## Ge on Si's site near the interface of SiO2 on Si0.5Ge0.5(001) strained to Si, z = 1.2 Å into a-SiO2 (z = 0 at interface 1), bonding neighbors: 4 O
r²SCAN results
remark: one site in one model; shallow levels aren't counted
q (E_VBM ≤ EF ≤ E_CBM, Si0.5Ge0.5): 0.00 e